Simulation summary

crystal; symmetry; functional; volume [Å³/atom]
Cd2Ni2OF6; Fd-3m; PBE+U; 12.7